DFT results

saddle point for O diffusing into stepped Ir(211), θ_O = 15.1 nm⁻² (11 atoms/cell), least-bound adatom between its lowest on-surface minimum and its lowest subsurface minimum at depth ≤ 2.15 Å, rest of the adlayer still adsorbed | rev-vdW-DF2 | O z-coordinate relative to the top atoms of the clean slab (positive towards vacuum): -0.69 Å | d<sub>min</sub>(O–Ir): 2.01 Å | distance of the oxygen atom from the nearest neighboring oxygen atom: 2.36 Å | d(O–O) to the nearest other atom of the adlayer: 2.36 Å | Bader effective charge of O: -0.84 e
reactant complex of the gas-phase oxygen transfer TaHCp2 + N2O → TaH(O)Cp2 + N2, 2S+1 = 3 | PW6B95-D3(BJ)//ωB97X-D3(BJ) (remark: not checked against measurements; strong spin-orbit coupling is left out) | ΔH_298 with respect to the isolated reactants: -47.1 kJ mol⁻¹
amorphous La2Si2O7, one Ar atom | PBE0-D3(BJ) on r2SCAN+rVV10 geometries (remark: not checked against measurements; a learned potential made the glass; in some cells one of the path's saddles is unconfirmed, so the barrier may be too low, or what the saddle joins is unconfirmed, or the top is approximate, as no saddle converged) | energy barrier for permeation from the gas phase to the highest saddle point on the most favourable path through the glass, median across 5 simulation cells: 2.86 eV | median E<sub>a</sub> for diffusion (highest transition state on the easiest route through the glass vs. the most stable site, n = 5 cells): 2.32 eV
bare Co(0001), ordered monolayer of the carboxylic acid C13H23F3O2 (R-COOH → RCOO* + ½ H2, R = 12,12,12-trifluorododecyl), 3.81 molecules per nm², 1 per cell | rev-vdW-DF2 (remark: this kind of calculation missed its lab check) | film thickness from the topmost atom of the uncoated substrate to the topmost atom of the monolayer, ignoring hydrogen: 14.6 Å
fully strained Si<sub>0.75</sub>Ge<sub>0.25</sub> epilayer on (001)-oriented silicon, Si atom (bonded to 3 Si at 2.34 to 2.43 Å; 2.1 Å from the defect's centre; 7.6 Å into the Si0.75Ge0.25 from the other interface) at a Si vacancy (charge -2; 7.6 Å into the Si0.75Ge0.25 from the interface) in a stack | HSE06 hybrid DFT (remark: one small model of the interface) | IAO partial charge on Si in the ground state: -0.10 e
magnesium monoxide, Al–vacancy defect pair (Al<sub>Mg</sub>–V<sub>Mg</sub>), charge 0, spin 1/2, about Cs symmetry, nucleus: Mg with 6 O at 2.00 to 2.22 Å, 2.22 Å from the atom with the most spin | DD-PBE0 on HSE06 geometries (remark: HSE06, which gave the structure, may spread the hole too far; its structure isn't quite that of the measured centre) | e²qQ/h for ²⁵Mg: 6.51 MHz | atomic spin population (Voronoi partitioning): 0.011 electrons
InGaZnO4 in P2/m, Ga on Zn's site next to Li on Zn's site, Ga and Zn ordered in rows, charge +1, spin 1/2, about C1 symmetry, nucleus: Ga with 5 O at 1.87 to 2.15 Å, part of the defect, 4.14 Å from the atom with the most spin | DD-PBE0 on HSE06 geometries | ⁶⁹Ga quadrupole coupling constant: 9.30 MHz | atomic spin population (Voronoi partitioning): 0.000 electrons
bare wurtzite ZnO(10-10), N atom (in C6H18N3Zr; bonded to 2 C and Zr) of the adsorbed product of the step Zr(NMe2)4 → Zr(NMe2)3* + NMe2*, coverage 0.75 per nm² | r2SCAN ΔSCF on r2SCAN+rVV10 geometries (remark: not checked against measurements; the product may have lower forms) | nitrogen 1s binding energy minus that of nitrogen bonded to 2 carbon atoms and one zirconium atom in gaseous Zr(NMe2)4: 0.38 eV | initial-state ΔBE of N 1s (reference: N bonded to 2 C and Zr in Zr(NMe2)4 vapor): 1.39 eV | final-state (screening) part of the N 1s shift relative to N bonded to 2 C and Zr in gaseous Zr(NMe2)4: -1.01 eV
hexagonal vanadium disilicide in P6<sub>2</sub>22, C40 crystal, stretched in the [0001] direction, cell otherwise free to relax | RPBE (remark: the same calculation in r2SCAN missed its lab check) | ideal strength in tension (first peak of the true stress vs. strain curve): 33.5 GPa
gaseous IrH(CH2CHCH2)(CH3)(CO)3 | ωB97X-D3(BJ) | μ<sub>tot</sub>: 1.74 D
amorphous In-Ga mixed oxide with a molar In-to-Ga ratio of 1:5, In atom (bonded to 6 O at 2.03 to 2.43 Å), defect-free, melt-quenched sample 8 | LAK on r2SCAN geometries (remark: such values missed their lab check, which had only other elements; a learned potential made the glass) | ¹¹⁵In quadrupolar coupling constant C_Q: -306 MHz
amorphous Hf2Si2O5N2, reaction Hf-N + HCl → Hf-Cl + H-N of one molecule with one Hf-N bond, at one 2.17 Å bond picked as typical, with the attacked Hf bonded to 3 N and 5 O, and the leaving N to 1 Si and 3 Hf at angles of 90°, 109° and 125° to the bond | r2SCAN+rVV10 (remark: a learned potential made the glass) | computed band gap at Γ of the host cell before the molecule is added: 3.23 eV